compound & space group & case & method & density of states within about 0.2 eV of the Fermi level [states/eV per atom] \\
\hline
TaHfV$_{2}$N$_{4}$ & Pmm2 & same cell size and shape as TaNbV$_{2}$N$_{4}$ & HSE12s & 0.373 \\